Computed values

Task: estimate the rev-vdW-DF2 result for the reaction Ru(PF3)5* → Ru(PF3)4* + PF3* on Ru(0001) precovered with 2.5 I per nm² (1.59 nm² cell) (remark: the layer has a lower arrangement that the search missed; the search may have missed a lower arrangement of the layer; the saddle is mainly another motion than the bond's breaking; a reactant or product has no intact minimum; further bonds break past the saddle).
Answer: Ru-P distance in the transition state (breaking bond) 2.35 Å, magnitude of the transition state's imaginary frequency (rigid slab) 55 cm-1, net Bader charge on the adsorbate in the transition state -0.19 e and zero-point correction to the forward barrier -0.02 eV

Task: estimate the LAK ΔSCF on r2SCAN geometries result for an In atom (with a share of the trapped electrons; neighbours O at 2.07, 2.09 and 2.21 Å; nearest metal Zn at 2.63 Å; 1.83 Å from the defect) at an O vacancy holding one H (charge -1; as H on metal; the missing O was bonded to 2 In, 1 Ga and 1 Zn; nearest metals Zn at 1.8 Å, In at 1.8 Å, Ga at 1.9 Å, In at 2.7 Å and Ga at 3.3 Å) in amorphous InGaZnO4 cooled from the melt at 270 K/ps (remark: not checked against measurements; a learned potential made the glass; it may ionize in a larger cell; metals trap two of the electrons, and in HSE06 such forms are almost never as stable as charge +1; includes a lasting rearrangement of the glass; without the cell's charged background, about 0.2 eV higher per unit of positive charge).
Answer: core-level In 3d binding-energy shift (relative to its element's mean in the defect-free film) -0.96 eV

Task: estimate the PBEsol on rescaled r2SCAN geometries result for a freestanding 0.44-nm-thick (110)-oriented thin film of Au (Fm-3m, cubic) (3 atomic layers, 300 K, current along [1-10]) (remark: not checked against measurements).
Answer: ballistic conductance per width 5.77 G₀/nm, ballistic conductance per cross-sectional area 1.03 ×10¹⁵ S/m², ratio to the bulk's ballistic conductance per area 1.12 and ratio to the bulk's conductivity (at the same constant relaxation time) 1.07

Q: What does PBE0-D3(BJ)//ωB97X-D3(BJ) give for the gas-phase dipolar dissociation e⁻ + Nb(SiH3)F4 → NbF4⁻ + SiH3⁺ + e⁻ (remark: not checked against measurements)?
A: The thermochemical threshold energy at 0 K is 8.58 eV.

Q: What does r2SCAN-D4//ωB97X-D3(BJ) give for an intermediate of the gas-phase insertion HfF4 + SiCl2 → Hf(SiCl2F)F3 (singlet, with both the old and the new bonds) (remark: not checked against measurements)?
A: The enthalpy at 298 K relative to the separated reactants is -98.8 kJ/mol.

Q: What does transition-state theory on r2SCAN+rVV10 give for stepped Mo(110) with a single Mo adatom and a close-packed step having W at every second edge position (remark: this method missed its lab check on barriers; the slab's magnetism may be an artefact; the added element's arrangement is assumed)?
A: The rate per path of hopping along the step's foot (25 °C) is 0.53 s⁻¹, the rate per path of hopping along the step's foot (100 °C) is 200 s⁻¹, the rate per path of hopping along the step's foot (250 °C) is 170000 s⁻¹ and the rate per path of hopping along the step's foot (400 °C) is 7.2e+06 s⁻¹.

Q: What does r2SCAN meta-GGA give for heavily chlorine-doped β-Ga2O3 (C2/m) with dopants occupying 2.78% of the oxygen sites (1.6×10²¹ atoms/cm³) (periodic array of neutral dopants, site beside 3 Ga (1 of them tetrahedral), at the undoped r2SCAN lattice, site symmetry m) (remark: not checked against measurements)?
A: The lattice strain along a if the cell were freed is 0.781 %, the lattice strain along b if the cell were freed is 0.735 %, the lattice strain normal to a and b if the cell were freed is 1.011 %, the linear lattice strain per dopant density is 5.31 Å³ and the computed change in the band gap from the dopants' lattice strain alone is -0.203 eV.

Task: estimate the rev-vdW-DF2 result for an ordered monolayer of the carboxylic acid C12H24O2 (R-COOH → RCOO* + H*, R = undecyl, H* on a surface anion) on unmodified HfO2(-111) in the monoclinic phase (remark: this kind of calculation missed its lab check).
Answer: packing density with the lowest energy per molecule (out of 2.29 and 4.58) 2.29 molecules/nm²

Q: What does ωB97X-D3(BJ) give for gaseous RhH(CO)2 (name: dicarbonylhydridorhodium)?
A: The zero-point energy is 0.624 eV, the lowest harmonic wavenumber is 34 cm-1 and the highest harmonic wavenumber is 2251 cm-1.

Task: estimate the r2SCAN+rVV10 result for RuO4 adsorbed on a full inhibitor layer of pyrrole (bound by pyrrole → C4H4N* + ½ H2; 3.9 per nm²) on pristine TiN(100) (1.78 nm² cell) (remark: not checked against measurements; the inhibitors move aside, over an unknown barrier).
Answer: molecular adsorption energy (negative if bound) -5.48 eV

Task: estimate the PBEsol ΔSCF on r2SCAN+rVV10 geometries result for a Si atom (in C3H9Si; bonded to 3 C, and to Si of the surface) of the adsorbed product of the step SiMe3(NMe2) → SiMe3* + NMe2* on bare Si(100), with buckled dimers (p(2×2)) (coverage 0.85 per nm²) (remark: its lab check passed, but had no case like this; the product may have lower forms).
Answer: core-level Si 2p3/2 binding energy (from the vacuum level of the adsorbate-free surface, calibrated to one measured line) 104.93 eV and core-level Si 2p3/2 binding-energy shift (relative to the substrate's own line) 0.59 eV

Q: What does r2SCAN+rVV10//rev-vdW-DF2 give for CCHCHCCHC/Ir(111) (remark: the same calculation in rev-vdW-DF2 missed its lab check)?
A: The formation energy (against CH4(g) and H2(g)) is 6.45 eV.